Calculations on a Si dangling bond (backed by three O) with As in place of the Si near the interface of SiO2 on Si(110) (4.3 Å into the amorphous SiO2 from interface 2) with r²SCAN (remark: one site in one model; not checked against measurements) yield a passivation reaction energy (negative if exothermic) exchanging atoms with grey As and Si (Fermi level at mid-gap of Si) of 2.02 eV.